Simulation summary

Compound; Symmetry; System; Theory; Remark; Result; experimental value
Cu2(OH)3Cl; P21/m; at 300 K; r2SCAN+rVV10; -; "κ-weighted median phonon group velocity for transport along the least conductive direction 1.7 km/s; median lifetime of the phonons responsible for heat conduction along the hardest heat-flow direction 14 ps"; -
monoclinic Li3O6Ru2; C2/m; -; r2SCAN shifted to the HSE06 gap; -; refractive index at a wavelength of 589 nm 2.18; -
Li2PaSnSe4; P2/m; -; r²SCAN; -; magnetic moment 0.00 μB/atom; -
tetragonal Au2BaGe2; I4/mmm; -; r²SCAN; -; "magnitude of the Au quadrupole coupling constant 16.2 MHz; maximum gold nuclear quadrupole resonance (NQR) frequency 8.11 MHz"; -
monoclinic Au2HgTe2; C2/m; -; r2SCAN+rVV10; -; "magnitude of the Au quadrupole coupling constant 607 MHz; maximum gold nuclear quadrupole resonance (NQR) frequency 305 MHz"; -
orthorhombic Co6GaTi5; Immm; -; r2SCAN + spin-orbit coupling; -; "magnetic anisotropy constant K 0.028 MJ/m³; E_MCA 0.0046 meV per magnetic atom; anisotropy field 0.20 T; dimensionless magnetic hardness (κ) 0.52; upper limit of the energy product 27 kJ/m³"; -
Ba2PtAl; R3m; -; r2SCAN+rVV10; -; "closest Pt–Al contact distance 2.55 Å; closest Ba–Al contact distance 3.41 Å; closest Ba–Pt contact distance 3.41 Å"; -
CeDyZn2As2O2; P4mm; -; r²SCAN; 4f levels left out; E above hull 7 meV/atom; -
tetragonal AuTiV; P4/nmm; -; r2SCAN + spin-orbit coupling; -; μ_orb of Ti (spins ∥ c) 0.031 μB; -
tetragonal AuBr3Cs perovskite; I4/mmm; lattice parameters and atomic positions from r2SCAN+rVV10; G0W0@r2SCAN, plus r2SCAN's shift by spin-orbit coupling; -; calculated smallest direct gap 0.94 eV; optical gap 1.6 eV (distorted perovskite, optical reflectivity)
rhombohedral CrIr3Na4S8; R-3m; -; r2SCAN + spin-orbit coupling; -; "magnetic anisotropy constant K 0.023 MJ/m³; E_MCA 0.040 meV per magnetic atom"; -
trigonal N3Sc2Y; P-3m1; Y_Sc defect, optimal growth conditions for forming the defect; r2SCAN with HSE06 band edges; -; ΔH_f (E_F = E_VBM + E_g/2) 0.23 eV; -
a-Al0.9Y0.1O1.5 deposited on GaN; -; -; r²SCAN; a learned potential made the glass; "density of the dielectric 3.251 g/cc; electronic dielectric constant of the gate insulator 2.806"; -
tetragonal FeRhSe2; P-4m2; -; r2SCAN + spin-orbit coupling; -; "Fe orbital moment for magnetization along the a axis 0.065 μB; μ_orb of Fe (spins ∥ c) 0.031 μB"; -
PdSb2 (111) (Pa-3) deposited on Ni (111) (Fm-3m); -; -; r2SCAN+rVV10; the work of separation and contact potential missed their lab checks; Φ(PdSb2) − Φ(Ni) -0.35 eV; -
orthorhombic O5Sn2Zn; Cmcm; Al_Zn defect, optimal growth conditions for forming the defect; r2SCAN with HSE06 band edges; further charges may be stable; formation energy (charge 0, Fermi level at VBM) 0.46 eV; -
monoclinic Ga2STe2; Cc; -; r2SCAN+rVV10; -; "root-mean-square displacement of gallium atoms along a at 298 K 0.119 Å; rms displacement of Ga along the b axis at 298 K 0.119 Å; root mean square atomic displacement (Ga, ∥ c, 298 K) 0.110 Å; root-mean-square displacement of tellurium atoms along a at 298 K 0.135 Å; rms displacement of Te along the b axis at 298 K 0.119 Å; root mean square atomic displacement (Te, ∥ c, 298 K) 0.137 Å"; -
monoclinic Co2Ni7Pt2; C2/m; -; r²SCAN; -; "principal EFG component V_zz at the Pt site 2.78 ×10²¹ V/m²; EFG asymmetry parameter η at the Pt site 0.54"; -
SrMg2Bi2; P-3m1; -; r2SCAN+rVV10; -; calculated energy gap 1.13 eV; -
KAlP4O12; C2/m; at 300 K; r²SCAN; -; wavenumber below which modes carry 50% of the heat in a polycrystal with 100 nm grains 95 cm⁻¹; -
Lu2(CN2)3; R-3c; at 300 K; r²SCAN; -; κ_L ∥ c (within one 100 nm grain) 4.9 W/(m K); -
hexagonal GeIr3Y2; P6_3/mmc; -; r²SCAN; -; "principal EFG component V_zz at the Ir site -21.3 ×10²¹ V/m²; EFG asymmetry parameter η at the Ir site 0.80; magnitude of the Ir quadrupole coupling constant 421 MHz; maximum iridium nuclear quadrupole resonance (NQR) frequency 232 MHz"; -
orthorhombic NiSiV; Pnma; -; r2SCAN + spin-orbit coupling; -; m_orb(V) for M ∥ b -0.004 μB; -
ML BiOBr in contact with Ag (100); -; -; r2SCAN+rVV10; -; vacuum level with the sheet relative to that without it 0.099 eV; -
orthorhombic Ca2NbO4; Pbam; -; r2SCAN shifted to the HSE06 gap; -; "calculated absorption onset energy minus bandgap 0.04 eV; photon energy at which the direct absorption coefficient reaches 10 μm⁻¹ 3.21 eV; absorption coefficient at 589 nm from direct transitions 2.0 per μm; limiting efficiency of a 0.5-micrometre-thick solar cell based on the direct absorption spectrum 14.9 %"; -
orthorhombic AsAu2Na4P; Amm2; 197Au Mössbauer spectrum; r²SCAN; -; "electric quadrupole splitting at the gold nucleus -5.38 mm/s; principal EFG component V_zz at the Au site -49.1 ×10²¹ V/m²; EFG asymmetry parameter η at the Au site 0.46"; -
monoclinic Au2Cl8Zn; C2/c; -; r2SCAN+rVV10; -; "magnitude of the Au quadrupole coupling constant 53.6 MHz; maximum gold nuclear quadrupole resonance (NQR) frequency 29.4 MHz"; -
monoclinic IrTe4Ti; P2/m; -; r2SCAN+rVV10; -; "principal EFG component V_zz at the Ir site 13.2 ×10²¹ V/m²; EFG asymmetry parameter η at the Ir site 0.01"; -
orthorhombic AlNiPdPt; Pmmm; -; r2SCAN + spin-orbit coupling; -; "μ_orb of Ni (spins ∥ c) 0.040 μB; μ_orb of Pd (spins ∥ c) 0.008 μB; μ_orb of Al (spins ∥ c) 0.000 μB; m_orb(Ni) for M ∥ b 0.001 μB"; -
NiAs-type FeN; P63/mmc; -; r2SCAN + spin-orbit coupling; -; "μ_orb of Fe (spins ∥ c) 0.033 μB; Fe orbital moment for magnetization along the a axis 0.023 μB"; -
tetragonal In3MoPt12; P4/mmm; -; r²SCAN; -; "Curie point 75 K; T_MFA 208 K; Weiss temperature θ_W 208 K"; -
orthorhombic IrO6TeTl; Imma; -; r²SCAN; -; net spin magnetisation including spin-orbit coupling 0.07 μB per formula unit; -